| Compound | Symmetry | System | Theory | Remark | Result |
|---|---|---|---|---|---|
| Au2BrI | P-421m | uniaxial [110] strain of +1% | r2SCAN+D3(BJ) | without LO-TO splitting | highest zone-center phonon frequency 228 cm-1 |
| Cu5Ag | P2/m | - | N12 | - | density of states within about 0.4 eV of the Fermi level 0.291 states/eV per atom |
| Ga5P2As2Sb | I-4m2 | - | r2SCAN meta-GGA | - | hole mass (harmonic mean over directions) 0.151 m_e |
| RhWTi2 | P4/mmm | - | DFT (PBEsol) | doubtful | Drude plasma energy (along c) 4.259 eV |
| Si5C | I-4m2 | - | GFN1-xTB (tight binding) | - | volume 17.9 Å³/atom |
| Al2CuTi3 | P4/mmm | - | HSE06 hybrid DFT | - | lowest optical phonon at the zone centre (negative if imaginary) 119.1 cm⁻¹ |
| YTeH | P-6m2 | -1.2% uniaxial strain along [0001] | HSE06 hybrid DFT | - | computed band gap 2.12 eV |
| barium digermanate | P-1 | - | r2SCAN+D3(BJ) | doubtful: it includes the strain energy of another functional's geometry | formation energy -2.23 eV/atom |
| AlAg2La2 | Immm | at the lattice parameters of Ca2Ag2Al | r2SCAN meta-GGA | - | computed band gap 0.00 eV |
| MnP-type WP | Pnma | -1% biaxial strain in the (010) plane | HSE06 hybrid DFT | - | density of states within about 0.2 eV of the Fermi level 0.278 states/eV per atom; energy relative to the unstrained cell 4.819 meV/atom; mean in-plane stress, positive in tension -5.566 GPa |
| NiTiCaAs2 | I-4m2 | - | PET-OMat-S (machine-learned potential) | - | volume 19.2 Å³/atom |
| GaSrNaF6 | P312 | - | r2SCAN meta-GGA | - | mean electron effective mass 0.56 m_e |
| AgLuO2 | P63/mmc | - | r2SCAN+D3(BJ) | - | computed band gap 2.54 eV |
| Sn2Rh4VNb | Cmmm | - | r2SCAN+SOC | not the ground state | density of states within about 0.4 eV of the Fermi level 0.481 states/eV per atom; largest spin moment on one atom 1.900 μB; largest orbital moment on one atom, in size 0.007 μB |
| HgSr2As2 | Cmc21 | - | DFT (PBEsol) | - | elastic Debye temperature 218.0 K |
| AlIn4N5 | R3m | - | DFT (PBEsol) | doubtful: the gap is so narrow that the bands may be crossed or inverted | computed smallest direct gap 0.089 eV |
| NbMoN2 | Pmc21 | - | DFT (PBEsol) | - | elastic Debye temperature 738.2 K |
| chromium(VI) fluoride | R-3 | at 2 gigapascals | HSE06 hybrid DFT | - | computed band gap 3.34 eV |
| SrZnGeS4 | I-4 | - | PET-OMat-S+D3(BJ) (machine-learned potential) | - | formation energy -1.12 eV/atom |
| distrontium copper trioxide | Immm | (001)-plane biaxial strain: +2.4% | r2SCAN meta-GGA | without LO-TO splitting | highest zone-center phonon frequency 512 cm-1 |
| RhTi3 | Fm-3m | - | HSE06 hybrid DFT | not the ground state | density of states within about 0.2 eV of the Fermi level 0.312 states/eV per atom; spin polarisation near the Fermi level -43.61 %; shear modulus (Hill average) 76.80 GPa; Young's modulus (Hill average) 197.9 GPa; elastic constant C11 288.4 GPa; elastic constant C12 90.01 GPa |
| AgBS2 | C2/m | - | PET-MAD-S 1.6 (machine-learned potential) | - | shear modulus (Hill average) 19.90 GPa; Young's modulus (Hill average) 52.88 GPa; Poisson's ratio (Hill average) 0.328; longitudinal speed of sound in a polycrystal 4.342 km/s; transverse speed of sound in a polycrystal 2.195 km/s; elastic Debye temperature 277.6 K |
| Ga3MgBa | F222 | - | r2SCAN meta-GGA | - | density of states within about 0.4 eV of the Fermi level 0.323 states/eV per atom |
| A15 Cr3Ge | - | (001)-plane biaxial strain: -2% | PET-OMAD-S (machine-learned potential) | - | lowest optical phonon at the zone centre (negative if imaginary) 157.9 cm⁻¹ |